First-principles data

With PET-OMat-S (machine-learned potential), we obtain for rhombohedral indium bismuthide in R-3m, rhombohedral an energy relative to the F-43m structure of 30.91 meV/atom.

Calculations on trigonal mercury zinc oxide HgZnO2 in P3m1, trigonal (in the unit cell of CdZnO2) with PBE0 (remark: doubtful: the run may have ended in a false, metastable or unconverged electronic or spin state) yield a computed band gap of 0.52 eV.

Calculations on TiIrCo2 in P4/mmm (-0.5% biaxial strain in the (110) plane) with MACE-MPA-0 (machine-learned potential) yield a volume of 12.6 Å³/atom.

With DFT-PBE, we obtain for Sr2PbHf3O9 in P4/mmm (+3.6% shear strain between [100] and [001]) a mean distance to the nearest neighbour of 2.230 Å, a shortest distance from Hf to its first shell of neighbours of 2.065 Å and a longest distance from Hf to its first shell of neighbours of 2.083 Å.